When BiTi2O6 in P-1 is calculated with r2SCAN+rVV10, the enthalpy of formation is -2.64 eV/atom.
When HfRuTaO7 in P21/c is calculated with r2SCAN+rVV10, the enthalpy of formation is -2.61 eV/atom.
We ran r2SCAN+rVV10 on Te4SO4 in P-1 (no spin) and found that its enthalpy of formation is -0.71 eV/atom.
We ran r²SCAN on Cu2PtSi in I4/mcm and found that its enthalpy of formation is -0.25 eV/atom.
When MgMnZr2O5N in P31m is calculated with r2SCAN+U, the enthalpy of formation is -2.90 eV/atom.
We ran r2SCAN+rVV10 on Ti2SiO6 in Pnma and found that its enthalpy of formation is -3.21 eV/atom.
When arsenic(V) sulfide (As2S5) in Fdd2 is calculated with r2SCAN+rVV10, the enthalpy of formation is -0.06 eV/atom. In the lab, As2S5 (phase not stated) shows a formation enthalpy of -35 kcal/mol (298 K).
We ran r²SCAN on Sr3AuPO2 in P-1 (no spin) and found that its enthalpy of formation is -1.99 eV/atom.
We ran r2SCAN+U on Mg4V3O7 in R-3 and found that its enthalpy of formation is -2.65 eV/atom.
We ran r2SCAN+rVV10 on NiAs-type nickel monosulfide and found that its enthalpy of formation is -0.51 eV/atom. Measurements on it find a formation enthalpy of -92.8 kJ/mol, or -0.481 eV/atom (NiAs type, 298 K).
When BaBiSnF7 in P21/c is calculated with r²SCAN, the enthalpy of formation is -3.04 eV/atom.
We ran r2SCAN+U+rVV10 on Co11O9(TeO3)2 in P-1 and found that its enthalpy of formation is -1.16 eV/atom.
We ran r2SCAN+rVV10 on CaBi2O4 in C2/m and found that its enthalpy of formation is -1.90 eV/atom.
We ran r2SCAN+rVV10 on Pt2SnVSe6 in Pnnm and found that its enthalpy of formation is -0.57 eV/atom.
When Sc2SbTe5 in Pm is calculated with r2SCAN+rVV10, the enthalpy of formation is -0.92 eV/atom.
We ran r²SCAN on SiAs4O12 in P21/c and found that its enthalpy of formation is -1.39 eV/atom.
We ran r²SCAN on YAl3N4 in Cmc21 and found that its enthalpy of formation is -1.66 eV/atom.
We ran r2SCAN+U on CoFeVO5 in Pnma and found that its enthalpy of formation is -1.87 eV/atom.
When Mn2Fe2Tc2O9 in P-3c1 is calculated with r²SCAN, the enthalpy of formation is -1.74 eV/atom.
We ran r2SCAN+rVV10 on CsNaPdTe2 in Cmc21 and found that its enthalpy of formation is -0.82 eV/atom.
When NbCuSiSb in P4/nmm is calculated with r2SCAN+rVV10, the enthalpy of formation is -0.26 eV/atom.
We ran r²SCAN on InIrO in P1 and found that its enthalpy of formation is -1.00 eV/atom.
We ran r²SCAN on TmPtScO5 in P3m1 and found that its enthalpy of formation is -2.50 eV/atom.
We ran r²SCAN on Cu2PtRuO5 in P-1 and found that its enthalpy of formation is -0.83 eV/atom.
When CaCdSe2 in P3m1 is calculated with r²SCAN, the enthalpy of formation is -1.48 eV/atom.
We ran r²SCAN on Fe6CSb2 in P-3m1 and found that its enthalpy of formation is 0.20 eV/atom.
When ZnGaAlO4 in Imma is calculated with r²SCAN, the enthalpy of formation is -2.45 eV/atom.
We ran r²SCAN on Hf2Ni9Ge in R3m and found that its enthalpy of formation is -0.37 eV/atom.
When Ba2Sr3O5 in P-3m1 is calculated with r²SCAN, the enthalpy of formation is -2.87 eV/atom.
We ran r2SCAN+rVV10 on Y2Sc2ZrP3 in C2221 and found that its enthalpy of formation is -1.31 eV/atom.
When BaCo2NbN3 in P21/m is calculated with HSE06, the enthalpy of formation is -0.62 eV/atom.
We ran r²SCAN on CrAu5 in C2/m and found that its enthalpy of formation is -0.06 eV/atom.